Computed values

Compound; Case; Method; Remark; Result
isolated system of one neutral helium atom and one neutral strontium atom; lowest potential curve found, separated-atom asymptote set to zero; scalar-relativistic Hartree-Fock; not checked against measurements; "interaction energy (1.3 Å apart) 9.562 eV; interaction energy (1.4 Å apart) 6.805 eV; interaction energy (1.5 Å apart) 4.853 eV; interaction energy (1.6 Å apart) 3.486 eV; interaction energy (1.8 Å apart) 1.884 eV; interaction energy (2 Å apart) 1.122 eV"
isolated system of one neutral neon atom and one neutral vanadium atom; lowest potential curve found, separated-atom asymptote set to zero; scalar-relativistic MP2; not checked against measurements; "interaction energy (0.125 Å apart) 11304.2 eV; interaction energy (0.15 Å apart) 8220.4 eV; interaction energy (0.2 Å apart) 4706.7 eV; interaction energy (0.25 Å apart) 2930.9 eV; interaction energy (0.3 Å apart) 1962.3 eV; interaction energy (0.35 Å apart) 1388.8 eV"
isolated system of one neutral germanium atom and one neutral platinum atom; lowest potential curve found, separated-atom asymptote set to zero; scalar-relativistic LDA; "not checked against measurements; lacks spin-orbit coupling, which matters here"; "interaction energy (1.6 Å apart) 3.729 eV; interaction energy (1.8 Å apart) -3.721 eV; interaction energy (2 Å apart) -6.133 eV"
isolated system of one neutral antimony atom and one neutral rhenium atom; lowest potential curve found, separated-atom asymptote set to zero; scalar-relativistic r2SCAN; "not checked against measurements; lacks spin-orbit coupling, which matters here"; "interaction energy (1.8 Å apart) 7.435 eV; interaction energy (2 Å apart) 0.966 eV; interaction energy (2.2 Å apart) -1.444 eV; interaction energy (2.4 Å apart) -2.085 eV"